Calculated properties

cyclo[C(CHCH)CHCHCHCHCH](ads) + O(ads) → cyclo[C(CHC)CHCHCHCHCH](ads) + OH(ads) on Ru(0001)
functional: rev-vdW-DF2
C-H distance in the transition state (breaking bond): 1.47 Å
H-O distance in the transition state (forming bond): 1.27 Å
magnitude of the transition state's imaginary frequency (rigid slab): 1607 cm-1
net Bader charge on the adsorbate in the transition state: -1.43 e
zero-point correction to the forward barrier: -0.13 eV

zinc-blende-type GaN alloyed with Si, with cation-site fractions of 18.8% Si and 6.25% compensating vacancies, stress-free, Ga36Si9N48 SQS supercell, one configuration
functional: DFT-LDA
remark: not checked against measurements
energy relative to the wurtzite phase: 30.3 meV per formula unit

CH3I* → CH3* + I* on Rh(111)
functional: rev-vdW-DF2
remark: this method missed its lab check
activation barrier from the adsorbed reactant: 0.40 eV
energy of the transition state relative to the gas-phase reactant: -0.80 eV

an isolated pair of neutral Se and Ag atoms, lowest electronic state found, spin-unrestricted
functional: scalar-relativistic Hartree-Fock
remark: unlike r2SCAN's
net number of unpaired spins (0.35 Å apart): 3

F_O defect in a-In-Ga-Zn-O with a cation ratio of In:Ga:Zn = 2:2:1, averaged over sites
functional: HSE06 hybrid DFT
remark: a learned potential made the glass; not checked against measurements; some sites trap no further electrons; some of its traps are shallow in r2SCAN, and may ionise in a larger cell
transition level below conduction band (+1/-1): -0.68 eV

clean W(110), HfCl4 adsorbed on a full inhibitor layer of hexanethiol (bound by HexSH → C6H13S* + ½ H2; 6.1 per nm²), less one molecule per cell,, surface cell area 1.48 nm², p = 10 Pa
functional: transition-state theory on optB88-vdW//r2SCAN+rVV10
remark: not checked against measurements; the reference layer relaxed to a lower form; with estimated vibrations
log10 of the equilibrium fractional coverage by the intact molecule, ignoring reactions (250 °C): -7.2

hexagonal Al3Ir (space group P63/mmc)
functional: r2SCAN + spin-orbit coupling + Boltzmann transport
remark: the same calculation in r2SCAN missed its lab check; the lattice has imaginary phonons at 295 K in one or more functionals
phonon-limited resistivity at 295 K (along a): 28.7 μΩ cm
phonon-limited resistivity at 295 K (along c): 34.3 μΩ cm
phonon-limited resistivity at 295 K (averaged over directions): 30.3 μΩ cm

gas-phase dissociative ionization e⁻ + RhCp(SMe2) → RhCp + Me2S⁺ + 2 e⁻
functional: r2SCAN-D4//ωB97X-D3(BJ)
remark: not checked against measurements; a ground state's spin is unsure
thermochemical threshold energy at 0 K: 9.94 eV

a-InGaZnO4 (cooling rate 3 K/ps), Zn atom (bonded to 4 O; 2.61 Å from the defect) at interstitial H (charge +1; as a hydroxyl; nearest metals In at 2.6 Å, Zn at 2.6 Å, In at 2.6 Å, Ga at 2.7 Å and Zn at 2.9 Å)
functional: r2SCAN meta-GGA
remark: not checked against measurements; a learned potential made the glass; includes a lasting rearrangement of the glass; without the cell's charged background, about 0.2 eV higher per unit of positive charge; with the core hole its sign may differ
initial-state Zn 1s binding-energy shift (relative to its element's mean in the defect-free film): -0.09 eV
initial-state Zn 1s binding-energy shift (relative to the same atom without the defect): -0.02 eV

gaseous NHMe, name: methylaminyl radical
functional: binary-encounter-Bethe (BEB) theory on Hartree-Fock orbitals with an ωB97M-V threshold
remark: not checked against measurements; its ionization threshold is unsure
total electron-impact ionization cross section at 12 eV: 0.0800 Å²
total electron-impact ionization cross section at 15 eV: 0.414 Å²
total electron-impact ionization cross section at 20 eV: 1.40 Å²
total electron-impact ionization cross section at 30 eV: 3.03 Å²
total electron-impact ionization cross section at 50 eV: 4.53 Å²
total electron-impact ionization cross section at 70 eV: 4.93 Å²

clean (110) surface of InP, intact adsorbed EtOH, coverage = 0.68/nm2
functional: r2SCAN on r2SCAN+rVV10 geometries
shift of the vacuum level by the adsorbate (relative to the adsorbate-free surface): -0.49 eV

SiH3Cl adsorption on Si(100)-2×1 with a single H on each atom of every dimer, not dissociated, surface concentration 0.85E14 cm-2
functional: r2SCAN+rVV10
net Bader charge on the adsorbate: -0.02 e
vacuum level shift on adsorption: 0.19 eV

diamond (carbon), interstitial hydrogen complexed with a carbon self-interstitial, charge 0, spin 1/2, about Cs symmetry, nucleus: C with 4 C at 1.44 to 1.58 Å, 2.23 Å from the atom with the most spin, mean of 2 alike
functional: r2SCAN on HSE06 geometries
net spin on the atom (in its Voronoi cell): 0.044 electrons

β-Si3N4(0001) with 6.0 NH2 and 6.0 NH per nm², band of the N-H stretch of hydrogen-bonded NH2 bonded to two Si (the lower in wavenumber of 2 such; one mode per cell) at the reacting site after the step N-H* + MoF6 → N-MoF5* + HF, 1.5 nm² cell
functional: rev-vdW-DF2
remark: such values missed their lab check in r2SCAN+rVV10; the product may have lower forms
harmonic wavenumber: 2795 cm-1

gas-phase dissociative electron attachment e⁻ + EtPO3H2 → CH2P(O)(OH)2⁻ + CH3, parent molecule: ethylphosphonic acid
functional: B2GP-PLYP-D3(BJ)//ωB97X-D3(BJ)
remark: not checked against measurements
thermochemical threshold energy at 0 K: 1.98 eV

Ba-alloyed SrTiO3 perovskite with 1 Ba on the Sr sublattice per 4 formula units, (110) film at -2% biaxial strain, space group Pmm2, pseudocubic axes a ≤ b, single domain at 0 K and fixed strain
functional: DFT (PBEsol)
remark: the same calculation in r2SCAN+rVV10 missed its lab check; functionals disagree on how polar it is; for one orientation of the dopants; seems to include a switch that may be irreversible; the cell is polar, so this may be a frozen ferroelectric's response; r2SCAN+rVV10 missed a lab check of how strain shifts anatase's soft mode; omits the quantum motion that keeps real SrTiO3 non-polar
polarization induced by 1 MV/cm (normal to the film, in the softer sense): 55.21 μC/cm²
energy density stored at 1 MV/cm (normal to the film, in the softer sense): 4.89 J/cm³

wurtzite GaN with a Sc cation site fraction of 25% and every dopant column along c fully occupied, Ga36Sc12N48 supercell, cell shape and volume relaxed to zero stress
functional: DFT-LDA
lattice constant a: 3.239 Å
lattice constant c: 5.148 Å

gamma-indium monoselenide, interstitial magnesium, under the most favourable growth conditions for the dopant, Δμ_Mg = -1.64 eV relative to the elemental phase
functional: r2SCAN+rVV10 with HSE06 band edges
remark: a lower state may be missing; not checked against measurements
formation energy with Fermi level at valence band top (charge +2): -0.19 eV
formation energy with Fermi level in mid gap: 0.96 eV

gaseous Hf(OiPr)3⁻, singlet, anion of: triisopropoxohafnium
functional: ωB97X-D3(BJ)
zero-point energy: 7.960 eV

gaseous Zn(allyl)2, name: bis(allyl)zinc
functional: ωB97M-V//ωB97X-D3(BJ)
remark: not checked against measurements
vertical ionization energy: 8.12 eV
adiabatic ionization energy: 7.67 eV
adiabatic electron affinity (the anion is rearranged): 0.02 eV
anion vertical detachment energy (the anion is rearranged): 0.77 eV

gaseous OsO, name: osmium monoxide
functional: ωB97M-V//ωB97X-D3(BJ)
remark: a ground state's spin is unsure; spin-contaminated; lacks the spin-orbit correction
ground-state spin multiplicity: 1

uncovered TiN(100) compared with amorphous TiO2 having an OH density of 4.1 nm⁻², initial uptake of TiCl4 with no inhibitor, partial pressure of the precursor: 10 Pa
functional: transition-state theory on rev-vdW-DF2//r2SCAN+rVV10 (no better than guessing on published processes)
remark: this method missed its lab check on sticking probabilities; first steps on ideal surfaces, not a film's selectivity; one patch of a glass that a learned potential made; this approach missed its lab check on selectivity; uptake on TiN(100) may be too high; uptake on TiO2 may be too high
log10 of the uptake rate on TiN(100) over that on TiO2 (150 °C): 0.0
log10 of the uptake rate on TiN(100) over that on TiO2 (250 °C): 0.0
log10 of the uptake rate on TiN(100) over that on TiO2 (350 °C): 0.0

tetragonal MoSi2 (molybdenum disilicide) (space group I4/mmm), tungsten substitutional on silicon
functional: PBEsol on r2SCAN geometries
remark: not checked against measurements; may not be converged with the cell's size
solution energy (against bulk W and bulk Si): 3.79 eV

vacancy of S beside a vacancy of S across the layer in free-standing monolayer 2H-WS2
functional: r2SCAN+rVV10
most stable charge with Fermi level in mid gap: 0.00 e

Mo–Cd pair (neutral atoms, isolated), lowest state found, head-on (180° c.m. scattering), c.m. energies
functional: scalar-relativistic ωB97M-V
remark: not checked against measurements
distance of closest approach (at 1 eV): 2.323 Å
distance of closest approach (at 3 eV): 2.103 Å
distance of closest approach (at 10 eV): 1.803 Å
distance of closest approach (at 30 eV): 1.504 Å
distance of closest approach (at 100 eV): 1.184 Å
distance of closest approach (at 300 eV): 0.931 Å

gas-phase dissociation InCl2(NEtMe)⁻ → InCl2 + NEtMe⁻
functional: ωB97M-V//ωB97X-D3(BJ)
remark: not checked against measurements
dissociation energy at 0 K: 3.59 eV

dissociative ionization of gas-phase TeOF2 by electron impact to give TeOF⁺ + F + 2e⁻
functional: CCSD(T)//ωB97X-D3(BJ)
remark: not checked against measurements
thermochemical threshold energy at 0 K: 13.46 eV

gas-phase reaction GaH2(iBu) → GaH3 + Me2C=CH2
functional: CCSD(T)//PBE0-D3(BJ)
remark: not checked against measurements
reaction enthalpy at 298 K: 95.7 kJ/mol

Si–H bond-breaking reaction between the F⁻ anion and Si(OH)2F-H with water as solvent, with 3 extra explicit water molecules and 1 M etchant, via an associative route
functional: DLPNO-CCSD(T)/CBS//B3LYP-D4 plus ωB97M-V/SMD solvation
remark: this method missed its lab check
Gibbs energy barrier at 25 °C (largest rise from the reactants or any minimum reached first): 82.6 kJ/mol
log10 of the Eyring rate per bond in s⁻¹ (25 °C, 1 mol/L of etchant): -1.7

Te_S point defect in suspended monolayer 1T-HfS2
functional: rev-vdW-DF2
remark: a lower bound, as the guest's own compounds aren't counted; not checked against measurements
formation energy when neutral (Hf-rich, with Te from solid Te): -1.07 eV
formation energy when neutral (S-rich, with Te from solid Te): 1.29 eV

C16 copper dialuminide, tin substitutional on aluminum
functional: DFT (PBEsol)
remark: not checked against measurements
relaxation volume: 8.3 Å³
slope of the formation energy with tensile biaxial strain in the (001) plane: -54 meV/%
slope of the formation energy with tensile strain under uniaxial stress along [100]: -18 meV/%

non-crystalline HfO2 with 6.7 surface OH groups per square nanometer, reaction O-[C3H7Cl2Si]* + HfCp(NMe2)3 → O-Hf(C5H5)(NMe2)2* + [C3H7Cl2Si]NMe2* (HfCp(NMe2)3 = (cyclopentadienyl)tris(dimethylamido)hafnium) at a full inhibitor layer of trichloro(propyl)silane (bound by Si(nPr)Cl3 + H* → SiC3H7Cl2* + HCl; 2.5 per nm²), less one molecule per cell,, A = 1.19 nm² per cell
functional: r2SCAN+rVV10
remark: not checked against measurements; one patch of a glass that a learned potential made; other bonds change too
reaction energy (from the separated reactants to the adsorbed products): -0.86 eV